First-principles data

r2SCAN predicts that an interstitial C atom in Nb₅Ge (#65) has an interstitial carbon binding energy of 0.56 eV, a lattice volume expansion due to a single carbon interstitial of 8.7 Å3 and a net cell magnetic moment change ΔM for one added C atom of 0.00 μB. r2SCAN predicts that Rh₃₄AsS₃₀ (#123) (ISPIN = 1) has a volumetric mass density of 7.56 g/cm³, a cohesion energy of 4.80 eV/atom and a N(EF) of 0.452 per eV per atom. r2SCAN+U predicts that MgVSi₂O₆ (#15) has a largest atomic magnetic moment of 2.22 μB, a saturation magnetization of 0.00 T and an energy advantage of parallel spin alignment over the best alternative arrangement of -70 meV per magnetic atom. r2SCAN+rVV10 gives the (0001) surface of Y2S3 (R-3m) a surface energy per unit area of 0.12 J/m^2. r2SCAN predicts that Dy₃Cu₇Si₄ (#12) has a formation energy of -0.51 eV/atom. r2SCAN gives Ag₂MgSiS₄ (#7) (elements: metals) a minimum anti-site pair energy of 0.33 eV. r2SCAN predicts that Ba₂Cu₅Si₄(0 0 1) surface (#12) has an E_ads of H₂O (r2SCAN) of -0.74 eV, an E_ads of NH₃ (r2SCAN) of -0.75 eV and a r2SCAN adsorption energy difference (H₂O minus NH₃) of 0.006 eV. r2SCAN gives pyrochlore Ca₂Ru₂O₇ an energy gain of the most stable spin configuration, collinear or otherwise, over ferromagnetic alignment of 134 meV per magnetic atom.